DFT results

We ran rSCAN on hexagonal diamond Si (P63/mmc) (+4.5% biaxial strain in the (0001) plane) and found that its hole mass (harmonic mean over directions) is 0.233 m_e, its energy relative to the unstrained cell is 56.09 meV/atom and its mean in-plane stress, positive in tension is 9.167 GPa. As measured, unstrained Si (Fd-3m) has a hole mass of 0.537 m_e.
We ran rev-vdW-DF2 on ordered Sn$_{0.5}$Ge$_{2.5}$N$_4$ (R$\bar{3}$m, no. 166) (remark: doubtful) and found that its hole mass (harmonic mean over directions) is 0.848 m_e.